DFT results

Q: What does MS-PBEl give for a sheet of ordered PtS1.5Se0.5 (remark: doubtful)?
A: The ionization potential is 6.34 eV.

Task: estimate the HSE result for Si2CGe(100) (C2) (17.2-Å-thick slab).
Answer: ionization potential 5.32 eV

Q: What does r²SCAN give for Mg2RuH6(111) (Fm-3m) (15.2-Å-thick slab)?
A: The ionization potential is 5.50 eV.

Task: estimate the HSE result for MgCu2In2S5(010) (Cm) (7.9-Å-thick slab).
Answer: ionization potential 5.72 eV

Q: What does GGA-PBEsol give for the (100) surface of Ba2HgSbBi (Cmc21) (7.4 Å film)?
A: The ionization potential is 3.64 eV.

Q: What does mTASK give for FrK2H3(11-20) (P-3m1) (8.3-Å-thick slab)?
A: The ionization potential is 3.54 eV.

Task: estimate the optB88-vdW result for Ge5Si(001) (P2_1/m) (9.7 Å thick hydrogen-passivated film).
Answer: ionization potential 4.31 eV

Q: What does HSE give for tin-site thallium (TlSn) in a sheet of SnPS3 (25% Tl doping) (remark: doubtful)?
A: The ionization potential is 5.84 eV.